Computed values

r²SCAN run on orthorhombic barium gold germanide (Ba2Au3Ge5) (space group Ibam, No. 72) finished: electrons per atom (filled shells, Ba 5p) = 6.0, band centre from the Fermi level (filled shells, Ba 5p) = -13.65 eV, electrons per atom (filled shells, Au 5d) = 9.6, band centre from the Fermi level (filled shells, Au 5d) = -5.01 eV, electrons per atom (filled shells, Ge 4s) = 1.6, band centre from the Fermi level (filled shells, Ge 4s) = -8.36 eV
r²SCAN+rVV10 run on trigonal strontium uranium sulfide (SrU2S6) (space group P-31m, No. 162) finished: electrons per atom (filled shells, U 6d) = 2.6, electrons per atom (filled shells, U 5f) = 2.8, band centre from the valence band top (filled shells, U 5f) = -0.90 eV, electrons per atom (filled shells, S 3p) = 4.5, band centre from the valence band top (filled shells, S 3p) = -1.95 eV
r²SCAN run on ZrPdIn5 (space group P4/mmm) finished: electrons per atom (filled shells, In 5p) = 2.0, band centre from the Fermi level (filled shells, In 5p) = -3.83 eV
r²SCAN run on CaTaB4 (space group P6/mmm) finished: electrons per atom (filled shells, Ta 5d) = 3.8, band centre from the Fermi level (filled shells, Ta 5d) = -4.31 eV, electrons per atom (filled shells, B 2p) = 2.6, band centre from the Fermi level (filled shells, B 2p) = -4.55 eV
r²SCAN run on tetragonal silver magnesium oxide (Ag2MgO4) (space group I41/a, No. 88) finished: electrons per atom (filled shells, Ag 4d) = 9.1, band centre from the valence band top (filled shells, Ag 4d) = -4.08 eV, electrons per atom (filled shells, O 2p) = 5.0, band centre from the valence band top (filled shells, O 2p) = -2.16 eV
r²SCAN run on tetragonal intermetallic Co3Pt (space group I4/mmm, No. 139) finished: electrons per atom (filled shells, Co 3d) = 7.7, band centre from the Fermi level (filled shells, Co 3d) = -2.86 eV, electrons per atom (filled shells, Pt 5d) = 9.1, band centre from the Fermi level (filled shells, Pt 5d) = -4.13 eV
r²SCAN+U+rVV10 run on trigonal lead vanadium chloride (PbV2Cl6) (space group P-31m, No. 162) finished: electrons per atom (filled shells, Pb 6s) = 2.0, band centre from the valence band top (filled shells, Pb 6s) = -7.52 eV, electrons per atom (filled shells, Pb 6p) = 1.2, electrons per atom (filled shells, V 3d) = 3.6, band centre from the valence band top (filled shells, V 3d) = -0.97 eV, electrons per atom (filled shells, Cl 3p) = 5.5
r²SCAN run on tetragonal lanthanum manganese iridium silicide (La2MnIr3Si4) (space group P-4m2, No. 115) finished: electrons per atom (filled shells, Ir 5d) = 8.1, band centre from the Fermi level (filled shells, Ir 5d) = -3.13 eV, electrons per atom (filled shells, Si 3p) = 2.8, band centre from the Fermi level (filled shells, Si 3p) = -3.65 eV
r²SCAN run on monoclinic Er5(BO3)2F9 (space group C2/c, No. 15) finished: electrons per atom (filled shells, Er 5d) = 1.0, band centre from the valence band top (filled shells, Er 5d) = -3.49 eV, electrons per atom (filled shells, B 2p) = 1.0, band centre from the valence band top (filled shells, B 2p) = -4.24 eV, electrons per atom (filled shells, O 2p) = 4.9, band centre from the valence band top (filled shells, O 2p) = -2.30 eV
r²SCAN+rVV10 run on orthorhombic Fr2LiAsS4 (space group Cmc21, No. 36) finished: electrons per atom (filled shells, As 4s) = 1.4, band centre from the valence band top (filled shells, As 4s) = -12.77 eV, electrons per atom (filled shells, As 4p) = 2.7, electrons per atom (filled shells, S 3p) = 4.9, band centre from the valence band top (filled shells, S 3p) = -1.55 eV
r²SCAN run on hexagonal Ca(BF4)3 (space group P63/m, No. 176) finished: electrons per atom (filled shells, B 2p) = 0.8, band centre from the Fermi level (filled shells, B 2p) = -4.36 eV, electrons per atom (filled shells, F 2p) = 5.5, band centre from the Fermi level (filled shells, F 2p) = -2.10 eV
r²SCAN+rVV10 run on triclinic C24H26N4Ni2O16 (space group P-1, No. 2) finished: electrons per atom (filled shells, N 2p) = 3.0, band centre from the valence band top (filled shells, N 2p) = -6.13 eV, electrons per atom (filled shells, H 1s) = 0.5, band centre from the valence band top (filled shells, H 1s) = -6.91 eV, electrons per atom (filled shells, Ni 3d) = 8.2, band centre from the valence band top (filled shells, Ni 3d) = -1.68 eV
r²SCAN run on orthorhombic yttrium gallium silicide (Y6GaSi2) (space group Immm, No. 71) finished: electrons per atom (filled shells, Si 3p) = 3.1, band centre from the Fermi level (filled shells, Si 3p) = -2.61 eV
r²SCAN+rVV10 run on rhombohedral intermetallic NiAu3Bi8 (space group R-3, No. 148) finished: electrons per atom (filled shells, Bi 6p) = 3.2, band centre from the Fermi level (filled shells, Bi 6p) = -2.95 eV
r²SCAN run on tetragonal BaMg4Ge2Si (space group P4/mmm, No. 123) finished: electrons per atom (filled shells, Ba 5p) = 6.0, band centre from the Fermi level (filled shells, Ba 5p) = -13.73 eV, electrons per atom (filled shells, Ge 4s) = 1.6, band centre from the Fermi level (filled shells, Ge 4s) = -8.44 eV, electrons per atom (filled shells, Ge 4p) = 4.1, band centre from the Fermi level (filled shells, Ge 4p) = -2.18 eV
r²SCAN+rVV10 run on Tl2PmTbSe4 (space group P2/m) finished: electrons per atom (filled shells, Tl 6s) = 1.9, band centre from the valence band top (filled shells, Tl 6s) = -4.92 eV, electrons per atom (filled shells, Tl 6p) = 0.9, electrons per atom (filled shells, Pm 5d) = 1.8, electrons per atom (filled shells, Tb 5d) = 1.8, electrons per atom (filled shells, Se 4p) = 4.6
r²SCAN run on bcc Cu finished: electrons per atom (filled shells, Cu 3d) = 9.8, band centre from the Fermi level (filled shells, Cu 3d) = -3.00 eV
r²SCAN+rVV10 run on monoclinic cesium sodium thallium iodide (Cs2NaTlI4) (space group P2/m, No. 10) finished: electrons per atom (filled shells, Cs 5p) = 6.0, band centre from the valence band top (filled shells, Cs 5p) = -7.65 eV, electrons per atom (filled shells, Tl 6s) = 2.0, band centre from the valence band top (filled shells, Tl 6s) = -3.66 eV, electrons per atom (filled shells, Tl 6p) = 1.0, electrons per atom (filled shells, I 5p) = 5.6
r²SCAN run on hexagonal yttrium iron indium germanide (Y3FeIn3Ge2) (space group P-62m, No. 189) finished: electrons per atom (filled shells, Y 4d) = 2.1, band centre from the Fermi level (filled shells, Y 4d) = -2.38 eV, electrons per atom (filled shells, Fe 3d) = 6.8, band centre from the Fermi level (filled shells, Fe 3d) = -2.02 eV, electrons per atom (filled shells, In 5s) = 1.1, band centre from the Fermi level (filled shells, In 5s) = -6.13 eV
r²SCAN run on orthorhombic cerium rhodium silicide (Ce3Rh3Si2) (space group Pnma, No. 62) finished: electrons per atom (filled shells, Si 3p) = 2.7, band centre from the Fermi level (filled shells, Si 3p) = -3.10 eV
r²SCAN+rVV10 run on monoclinic lithium bismuth indium chloride (LiBiIn2Cl6) (space group P21/c, No. 14) finished: electrons per atom (filled shells, Cl 3p) = 5.5, band centre from the valence band top (filled shells, Cl 3p) = -2.60 eV
r²SCAN run on InTaO3 (space group C2/m) finished: electrons per atom (filled shells, O 2p) = 4.9, band centre from the valence band top (filled shells, O 2p) = -3.88 eV
r²SCAN run on Sr2ZnIn4Ga3 (space group P-4m2) finished: electrons per atom (filled shells, Zn 3d) = 10, band centre from the Fermi level (filled shells, Zn 3d) = -7.56 eV, electrons per atom (filled shells, In 5s) = 1.1, band centre from the Fermi level (filled shells, In 5s) = -5.96 eV, electrons per atom (filled shells, In 5p) = 2.4, band centre from the Fermi level (filled shells, In 5p) = -3.14 eV
r²SCAN run on K3CdB5O10 (space group P21/c) finished: electrons per atom (filled shells, K 3p) = 6.0, band centre from the valence band top (filled shells, K 3p) = -11.47 eV, electrons per atom (filled shells, Cd 4d) = 9.9, band centre from the valence band top (filled shells, Cd 4d) = -5.92 eV, electrons per atom (filled shells, B 2p) = 1.1, band centre from the valence band top (filled shells, B 2p) = -4.77 eV
r²SCAN run on tetragonal intermetallic YPd2Pt (space group P4/mmm, No. 123) finished: electrons per atom (filled shells, Y 4d) = 2.0, band centre from the Fermi level (filled shells, Y 4d) = -2.95 eV, electrons per atom (filled shells, Pd 4d) = 9.3, band centre from the Fermi level (filled shells, Pd 4d) = -2.62 eV, electrons per atom (filled shells, Pt 5d) = 9.1, band centre from the Fermi level (filled shells, Pt 5d) = -2.75 eV
r²SCAN+U run on triclinic lanthanum magnesium molybdenum oxide (La2MgMoO6) (space group P-1, No. 2) finished: electrons per atom (filled shells, O 2p) = 4.9, band centre from the valence band top (filled shells, O 2p) = -3.45 eV
r²SCAN+rVV10 run on triclinic C11H14N2OS (space group P-1, No. 2) finished: electrons per atom (filled shells, C 2p) = 2.8, band centre from the valence band top (filled shells, C 2p) = -4.78 eV, electrons per atom (filled shells, H 1s) = 0.7, band centre from the valence band top (filled shells, H 1s) = -5.48 eV, electrons per atom (filled shells, O 2p) = 4.6, band centre from the valence band top (filled shells, O 2p) = -3.73 eV
r²SCAN run on VFeAs2 (space group Pmc21) finished: electrons per atom (filled shells, V 3d) = 3.9, band centre from the Fermi level (filled shells, V 3d) = -1.97 eV, electrons per atom (filled shells, Fe 3d) = 6.7, band centre from the Fermi level (filled shells, Fe 3d) = -2.84 eV, electrons per atom (filled shells, As 4s) = 1.7, band centre from the Fermi level (filled shells, As 4s) = -11.60 eV
r²SCAN+U run on AgMnF4 (space group P21/c) finished: electrons per atom (filled shells, Ag 4d) = 9.9, band centre from the valence band top (filled shells, Ag 4d) = -1.03 eV, electrons per atom (filled shells, Mn 3d) = 4.8, band centre from the valence band top (filled shells, Mn 3d) = -4.20 eV, electrons per atom (filled shells, F 2p) = 5.7, band centre from the valence band top (filled shells, F 2p) = -4.54 eV
r²SCAN run on rhombohedral RaAm(CO3)2F (space group R-3m, No. 166) finished: electrons per atom (filled shells, O 2p) = 4.7, band centre from the valence band top (filled shells, O 2p) = -4.56 eV, electrons per atom (filled shells, F 2p) = 5.7, band centre from the valence band top (filled shells, F 2p) = -4.02 eV
r²SCAN run on Sc2MgCu2Au2Al (space group P-4m2) finished: electrons per atom (filled shells, Sc 3d) = 2.1, band centre from the Fermi level (filled shells, Sc 3d) = -2.27 eV, electrons per atom (filled shells, Cu 3d) = 9.8, band centre from the Fermi level (filled shells, Cu 3d) = -3.11 eV, electrons per atom (filled shells, Au 5d) = 9.6, band centre from the Fermi level (filled shells, Au 5d) = -5.46 eV
r²SCAN run on rhombohedral rubidium thallium mercury fluoride (Rb3Tl3HgF8) (space group R-3m, No. 166) finished: electrons per atom (filled shells, Hg 5d) = 9.9, band centre from the valence band top (filled shells, Hg 5d) = -4.19 eV, electrons per atom (filled shells, F 2p) = 5.7, band centre from the valence band top (filled shells, F 2p) = -2.13 eV